LAK + defect scattering theory run on cobalt monosilicide (CoSi) in P213, S interstitial (remark: not checked against measurements; only the initial slope, as a whole at.% may add far less; may not be converged with the cell's size; a host atom left its site as it relaxed) finished: residual resistivity in the dilute limit = 2690 μΩ cm per at.%
ωB97X-D3(BJ) run on gaseous Pd(acac)2, name: bis(acetylacetonato)palladium finished: zero-point energy = 6.225 eV
B2GP-PLYP-D3(BJ)//ωB97X-D3(BJ) run on the gas-phase dissociative electron attachment e⁻ + SiH(OEt)2 → SiH(OEt) + OEt⁻ (remark: not checked against measurements) finished: thermochemical threshold energy at 0 K = 1.76 eV
a collision-limit estimate on CCSD(T)//PBE0-D3(BJ) run on gas-phase reaction [LiH]2 → 2 LiH (remark: not checked against measurements) finished: log10 of an upper bound on the high-pressure rate constant in s⁻¹ (200 °C) = -5.4, log10 of an upper bound on the high-pressure rate constant in s⁻¹ (300 °C) = -1.6, log10 of an upper bound on the high-pressure rate constant in s⁻¹ (400 °C) = 1.1
r2SCAN+rVV10 run on polar orthorhombic (Pca21) HfO2 with Mn on 9.38% of the cation sites and compensating vacancies on 4.69% of the O sites, stress-free, one quasi-random Hf29Mn3O61 cell (remark: the polar phase is strongly distorted) finished: effective coordination number of Mn = 5.7, mean bond length of Mn = 2.179 Å, effective coordination number of Hf = 6.5, mean bond length of Hf = 2.123 Å, effective coordination number of O = 3.4, mean bond length of O = 2.128 Å
LAK on r2SCAN geometries run on amorphous In-Ga-Zn oxide (In:Ga:Zn = 2:1:1), Ga atom (bonded to 5 O; 3.01 Å from the defect) at interstitial H (charge -1; as H on metal; nearest metals Ga at 1.8 Å, In at 2.1 Å, Zn at 2.6 Å, Zn at 2.7 Å and In at 3.0 Å) (remark: such values missed their lab check; a learned potential made the glass; usually not the lowest form at this charge) finished: quadrupole coupling C_Q of ⁷¹Ga = 15.4 MHz
r2SCAN run on aluminium (Al) in Fm-3m, cleavage along a (111) plane doped with In at Al sites, indium sheet concentration 3.63/nm², equivalent to 1 in every 4 primitive planar cells, neutral supercell, split at an interlayer distance of 2.30 Å (remark: not checked against measurements) finished: change in the rigid work of separation per In atom (from the pure crystal's) = -0.64 eV, peak traction (in rigid separation) = 10.5 GPa, relative change in the peak traction (from the pure crystal's) = -23.0 %
LAK on r2SCAN geometries run on amorphous InGaZnO4, In atom (bonded to 5 O; 3.30 Å from the defect) at interstitial H (charge +1; as a hydroxyl; nearest metals Ga at 2.5 Å, In at 2.6 Å, In at 2.8 Å, Zn at 2.8 Å and Ga at 2.8 Å) (remark: such values missed their lab check, which had only other elements; a learned potential made the glass) finished: quadrupole coupling C_Q of ¹¹⁵In = 225 MHz
harmonic transition-state theory on optB88-vdW//rev-vdW-DF2 run on decomposition of surface-bound Ni(CH2CHCH2)2 to surface-bound Ni(CH2CHCH2)(CH2CHCH) and hydrogen adatom on Ni(111) (remark: the same calculation in rev-vdW-DF2 missed its lab check on barriers; it probably has a faster way to split) finished: log10 of the forward rate constant in s⁻¹ (200 °C) = 8.6, log10 of the forward rate constant in s⁻¹ (300 °C) = 9.4, log10 of the forward rate constant in s⁻¹ (400 °C) = 10.0, log10 of the backward rate constant in s⁻¹ (300 °C, per site at unit coverages) = 4.2, log10 of the reaction probability per collision from the gas (300 °C) = 0.0
r2SCAN run on Y-substituted wurtzite GaN (16.7% cation-site substitution), (0001) film, equibiaxial strain +1%, one SQS realization, cell contents Ga40Y8N48 (remark: not checked against measurements) finished: longitudinal sound speed along c at open circuit = 7.04 km/s
RPBE on r2SCAN geometries run on niobium(III) nitride (NbN) in P-6m2, substitutional Al impurity at the N site (remark: not checked against measurements) finished: solution energy (against bulk Al and N2) = 7.89 eV
B2GP-PLYP-D3(BJ)//ωB97X-D3(BJ) run on gas-phase ZnCl(O2CH) fragmentation yielding ZnCl and O2CH (remark: not checked against measurements) finished: bond dissociation energy at 0 K = 4.53 eV
PBE0-D3(BJ)//ωB97X-D3(BJ) run on gas-phase dissociative electron attachment e⁻ + MoCl3(PMe3)2 → MoCl2(PMe3)2⁻ + Cl (remark: not checked against measurements; a ground state's spin is unsure) finished: thermochemical threshold energy at 0 K = 3.07 eV
DLPNO-CCSD(T)/CBS//B3LYP-D4 plus ωB97M-V/SMD solvation run on F⁻-assisted hydrolysis of the Si–N bond in the silicon nitride cluster model Si(NH2)3-NH2 in aqueous solution, 3 extra explicit H2O, [etchant] = 1 M, associative alternative to the lowest pathway found (remark: this method missed its lab check; ωB97M-V's Si-N barriers are far below those from measured etch rates) finished: Gibbs energy barrier at 25 °C (largest rise from the reactants or any minimum reached first) = 109.9 kJ/mol
HSE06 (partly with r2SCAN force constants) + T-matrix and Boltzmann transport run on 4H-carborundum, Na interstitial, polytype 4H, defect charge +1, defect conc. 1E20/cm3, excl. free-carrier scattering (remark: the same calculation in r2SCAN missed its lab check on dopants that give free carriers; the defect's scattering is probably a little low; from a small supercell, whose images affect the defect strongly) finished: mean phonon-defect scattering rate (2 THz) = 0.098 ns⁻¹, mean phonon-defect scattering rate (3 THz) = 0.52 ns⁻¹, mean phonon-defect scattering rate (4 THz) = 1.7 ns⁻¹, mean phonon-defect scattering rate (6 THz) = 10 ns⁻¹, mean phonon-defect scattering rate (8 THz) = 54 ns⁻¹, mean phonon-defect scattering rate (12 THz) = 140 ns⁻¹
ωB97M-V/SMD//B3LYP-D4 with no outer waters run on [Bi(H3SiO4)(H2O)7]2+ cation in aqueous media, dodecahedral, singlet, ligand bound by 1 O, protonated at O ×3; ligand, in any protonation state: silicate finished: HOMO energy = -10.618 eV, LUMO energy (may be a diffuse state) = 0.426 eV, continuum solvation energy = -888.0 kJ/mol, dipole moment (about the center of mass) = 13.67 D